| crystal | symmetry | system | method | remark | result | experiment |
|---|---|---|---|---|---|---|
| B2 ZrPt | - | - | revPBE | - | heat of formation -0.93 eV/atom | ZrPt (Cmcm): formation enthalpy -190 kJ/mol |
| Mo3ZrS8 | Pmm2 | - | GFN1-xTB (tight binding) | doubtful: it relaxed to a cell whose proportions differ from the given one's by over 8% | softest optical mode frequency at q = 0 (negative if unstable) 22.20 cm^-1 | - |
| Al9Nb3Ti4 | P4/mmm | -2% equibiaxial strain in (001) | PBEsol | - | V/N 15.6 Å^3/atom | - |
| AlIn2P2As | Imm2 | - | PBE | - | m_e* 0.08 m_e | - |
| Al3Ta2C4 | P63/mmc | - | MACE-MPA-0 (machine-learned potential) | - | K_0 236 GPa | - |
| Ti8CN7 | Cmmm | - | rSCAN | - | density of states within about 0.4 eV of the Fermi energy 0.385 states/eV per atom | - |
| Mn3Te4 | R-3m | at the lattice parameters of Pt3Te4 | rev-vdW-DF2 | - | net magnetization 0.67 μB/atom | - |
| H2Mg2SiO5 | Imm2 | -1% equibiaxial strain in (001) | SCAN | - | harmonic mean of the directional hole effective masses 5.786 m_e | - |